DFT results

reaction IrCp(CO)2* → Ir(CO)2* + (Cp)* on Ir(111) | harmonic transition-state theory on optB88-vdW//rev-vdW-DF2 (remark: the same calculation in rev-vdW-DF2 missed its lab check on barriers; an adsorbate's ring lies on the surface, and has nearly left its metal) | log10 of the forward rate constant in s⁻¹ (200 °C): 8.7 | log10 of the forward rate constant in s⁻¹ (300 °C): 9.5 | log10 of the forward rate constant in s⁻¹ (400 °C): 10.0
the reaction RhCl(PF3)2* → RhCl(PF3)* + PF3* on Rh(100) | harmonic transition-state theory on RPBE//rev-vdW-DF2 (remark: a bond is so stretched that an adsorbate may be little more than its pieces; it probably has a faster way to split) | log10 of the forward rate constant in s⁻¹ (200 °C): 11.2 | log10 of the forward rate constant in s⁻¹ (300 °C): 11.3 | log10 of the forward rate constant in s⁻¹ (400 °C): 11.4
elementary step *H2 → 2 *H on Mo(110) in the presence of 2.3 adsorbed EtCp per nm², 1.75 nm² cell | harmonic transition-state theory on rev-vdW-DF2 (remark: this method missed its lab check on clean surfaces' barriers; an adsorbed state may be short-lived; it may split as it lands; the saddle has no imaginary mode on a rigid slab; the saddle is mainly another motion than the bond's breaking) | log10 of the forward rate constant in s⁻¹ (200 °C): 12.8 | log10 of the forward rate constant in s⁻¹ (300 °C): 12.8 | log10 of the forward rate constant in s⁻¹ (400 °C): 12.8
the reaction Ru(EtCp)(dmpd)* + O* → Ru(cyclo[C(CH2CH3)CCHCHCH])(dmpd)* + OH* on Ru(10-15) precovered with 5.9 O per nm², 1.69 nm² cell, dmpd: 2,4-dimethylpentadienyl | harmonic transition-state theory on r²SCAN+rVV10//rev-vdW-DF2 (remark: the same calculation in rev-vdW-DF2 missed its lab check on clean surfaces' barriers; the layer rearranges into a higher form than its reference, and a lower one may exist; the barrier may be far too high, as the path may not begin at the reactant's lowest pose; the search may have missed a lower arrangement of the layer; may be too fast, as any rise to the separated fragments isn't counted) | log10 of the forward rate constant in s⁻¹ (200 °C, per site at unit coverages): -2.9 | log10 of the forward rate constant in s⁻¹ (300 °C, per site at unit coverages): -0.2 | log10 of the forward rate constant in s⁻¹ (400 °C, per site at unit coverages): 1.7
adsorbed AlCl2 → adsorbed AlCl + adsorbed Cl on θ-CuAl2(101) with Al/Cu termination | harmonic transition-state theory on r²SCAN+rVV10//rev-vdW-DF2 (remark: the same calculation in rev-vdW-DF2 missed its lab check on barriers) | log10 of the forward rate constant in s⁻¹ (200 °C): 9.6 | log10 of the forward rate constant in s⁻¹ (300 °C): 10.1 | log10 of the forward rate constant in s⁻¹ (400 °C): 10.4 | log10 of the backward rate constant in s⁻¹ (300 °C, per site at unit coverages): 8.3